Benchmark for Ba2InSbO6 (Fm-3m)

Lattice constant a: measured: 8.269 Å (cubic, doubled perovskite cell) | calculated: r2SCAN meta-GGA 8.296 Å